Simulation summary

Crystal, Space group, Case, Functional, Defect bond length d_P-C (shortest) [Å]
4H-SiC, P63mc, "defect pair of a magnesium atom occupying a silicon lattice site and a phosphorus atom occupying a silicon lattice site, 4H polytype, +1 charge state, C1 symmetry", RPBE at r2SCAN's lattice, 1.746